Computed values

formula, case, theory, remark, result
CH2CNH adsorbate on the Al/Ru-terminated RuAl(110) facet, -, optB88-vdW//rev-vdW-DF2, the same calculation in rev-vdW-DF2 missed its lab check, "adsorption energy (negative values indicate binding) -2.49 eV; ΔE_form with CH4, NH3 and H2 gases as the energy reference 1.74 eV"
chd adsorbed on Ir(111) precovered with 2.9 PF3 per nm², "1.03 nm² cell, chd: 1,3-cyclohexadiene", rev-vdW-DF2, this method missed its lab check on clean surfaces, adsorption energy (negative values indicate binding) -2.32 eV; change in adsorption energy relative to the clean surface (positive = weaker binding) 0.21 eV
SiHCl3 adsorbed on Si-terminated NbSi2(10-12) precovered with 7.8 CH3 per nm², 1.53 nm² cell, optB88-vdW//rev-vdW-DF2, the same calculation in rev-vdW-DF2 missed its lab check on clean surfaces; the surface itself rearranges; may include a further rebuilding of the surface, adsorption energy (negative values indicate binding) -0.51 eV
Ru(hfac)2(CO)2 adsorbed on Ru(0001) precovered with 0.6 hfac per nm², "1.59 nm² cell, hfac: hexafluoroacetylacetonate", optB88-vdW//rev-vdW-DF2, the same calculation in rev-vdW-DF2 missed its lab check on clean surfaces; an adsorbed state may be short-lived, adsorption energy (negative values indicate binding) -3.55 eV; change in adsorption energy relative to the clean surface (positive = weaker binding) -0.07 eV
MoCl5 adsorbed on Mo(110) already carrying 5.3 CO adsorbates per square nanometre, surface cell area 1.12 nm², r²SCAN+rVV10//rev-vdW-DF2, the same calculation in rev-vdW-DF2 missed its lab check on clean surfaces; an adsorbed state may be short-lived; it may split as it lands, adsorption energy (negative values indicate binding) -5.95 eV; change in adsorption energy relative to the clean surface (positive = weaker binding) 1.00 eV
SiCl4 adsorbed at Ni/Si-terminated NiSi(111) with 1.9 nm⁻² of pre-adsorbed Me-amd, "1.54 nm² cell, Me-amd: N,N'-dimethylacetamidinate", r²SCAN+rVV10//rev-vdW-DF2, the same calculation in rev-vdW-DF2 missed its lab check on clean surfaces; the search may have missed a lower arrangement of the layer, adsorption energy (negative values indicate binding) -0.56 eV
HNMe2 adsorbed on bare zinc-blende ZnS(110), "molecular adsorption, coverage 0.82 nm⁻²", rev-vdW-DF2//r²SCAN+rVV10, the same calculation in r2SCAN+rVV10 missed its lab check, E_ads (negative for stable adsorption) -1.32 eV
"SiH2I2 on Si-precovered (8.9 nm⁻²), Si-terminated Mo3Si(110)", surface cell area 1.35 nm², optB88-vdW//rev-vdW-DF2, the same calculation in rev-vdW-DF2 missed its lab check on clean surfaces, adsorption energy (negative values indicate binding) -0.76 eV
Cu(dmap)2 adsorbed on Al-terminated θ-CuAl2(001) precovered with 2.7 C2H5 per nm², "1.83 nm² cell, dmap: 1-dimethylamino-2-propoxide", r²SCAN+rVV10//rev-vdW-DF2, the same calculation in rev-vdW-DF2 missed its lab check on clean surfaces; the surface itself rearranges; an adsorbed state may be short-lived, adsorption energy (negative values indicate binding) -5.12 eV
CH2CO(ads) on Rh(100), -, rev-vdW-DF2, this method missed its lab check, "adsorption energy (negative values indicate binding) -2.27 eV; ΔE_form with CH4, H2O and H2 gases as the energy reference 1.59 eV"
"acetylacetone (enol) adsorbed on Si(111), with one OH on each top Si atom", "coverage 0.87 per nm², intact", ωB97M-V//r²SCAN+rVV10, not checked against measurements; an idealized termination, E_ads (negative for stable adsorption) -0.85 eV
"AlCl3/NiAl(110) adsorption system (Al/Ni-terminated, precovered with 22.4 Ni atoms nm⁻²)", surface cell area 0.94 nm², RPBE//rev-vdW-DF2, "the same calculation in rev-vdW-DF2 missed its lab check on clean surfaces; the surface itself rearranges; the program warned about an electronic state; the layer rearranges into a higher form than its reference, and a lower one may exist", adsorption energy (negative values indicate binding) -2.10 eV; change in adsorption energy relative to the clean surface (positive = weaker binding) -1.32 eV